Calculated properties

## Cr2AuSe4 in Fd-3m
vdW-DF-C09 results
density of electronic states g(E) within roughly 0.4 eV on either side of the Fermi level: 0.369 states/eV per atom
spin polarization ratio near the Fermi energy: 58.73 %
maximum atom-resolved spin moment: 2.771 μB

## Ba2SrS3 in Immm, (001) surface, 13.2 Å film
DFT-LDA results
remark: doubtful: it includes the strain energy of another functional's geometry
surface energy γ: 0.76 J/m²